DFT results

| formula | space group | system | method | remark | result |
|---|---|---|---|---|---|
| tetragonal Co2 Ga2 In1 Mn1 | #139 | - | GGA-PBEsol | - | enthalpy of formation -0.09 eV per atom |
| Fr2AsOCl5 | I4mm | - | PET-MAD-S 1.6 (machine-learned potential) | - | bulk modulus 21 GPa |
| Ba2Zn2SiAl | P-6m2 | on the lattice of Ba2Zn2SiSn | HSEsol | - | calculated Eg 0.00 eV |
| hexagonal Cu1 Pt2 | #194 | - | PET-OMAD-S (machine-learned potential) | - | mean atomic volume 14.0 Å^3/atom |
| half-Heusler HfPtGe | - | +3.6% strain along [001], no Poisson relaxation | PET-OMAD-S (machine-learned potential) | without LO-TO splitting | highest-frequency Γ mode without LO–TO splitting 174 cm^-1 |
| tetragonal Hg1 Ta8 | #139 | - | HSE | - | mean atomic volume 18.3 Å^3/atom |
| triclinic Ag2 Bi1 Br2 I4 Tl1 | #1 | - | GGA-PBEsol | - | electron band mass 0.42 mₑ |
| rhombohedral Al3 Hf2 Ni1 | #166 | - | GGA-PBEsol | - | density of states within about 0.2 eV of the Fermi energy 0.875 states/eV per atom; polarization-averaged intraband plasma energy 3.600 eV; Drude plasma frequency for light polarized in the basal plane 3.350 eV; bare c-axis plasma frequency ωp,c 4.055 eV; direction-averaged ρλ 14.16 10⁻¹⁶ Ω m²; (ρλ)_ab 16.73 10⁻¹⁶ Ω m² |
| orthorhombic Ag1 Ba1 Ga1 Zn2 | #44 | at 1 GPa | PET-OMAD-S (machine-learned potential) | - | mean atomic volume 21.5 Å^3/atom |
| rhombohedral Hg1 Pb4 S1 Te4 | #160 | - | GGA-PBEsol | - | hole effective mass (harmonic mean over directions) 0.228 mₑ |
| hexagonal ordered W0.5Mo0.5S2 | #187 | (0001) biaxial strain, ε = +4.5% | r2SCAN+D3(BJ) | - | total energy per atom referenced to zero strain 62.16 meV atom⁻¹; mean in-plane normal stress in the tension-positive convention 11.65 GPa |
| rhombohedral ordered Mg0.5Hg0.5S | #160 | - | GLLB-SC | - | electron band mass 0.16 mₑ |